RPBE on r2SCAN+rVV10 geometries run on one zirconium atom on an unsupported 1H-phase MoTe2 monolayer with one tellurium vacancy on the upper side (remark: not checked against measurements; from below, a trap on the path costs more to leave; leaving the opening costs more) finished: through-layer migration barrier for an atom landing on the upper face, relative to its landing site = 4.40 eV, out-of-plane diffusion barrier across the sheet from the bottom side, from the landing site = 0.26 eV
ωB97M-V//r2SCAN+rVV10 run on hydroxylated α-cristobalite SiO2(101) with 4.9 single silanols per nm², reaction O-AlMeCl* + OH → O-AlCl(OH)* + Me (ligand's substitution by a radical; following O-H* + AlMe2Cl → O-AlMeCl* + CH4; the grafted Al is bonded to one O and one OH of the surface), 1.63 nm² surface cell (remark: not checked against measurements; a barrierless path may exist; the saddle may be that of another motion) finished: TS energy vs. separated reactants = -1.23 eV, reverse activation barrier measured from the adsorbed final state = 0.76 eV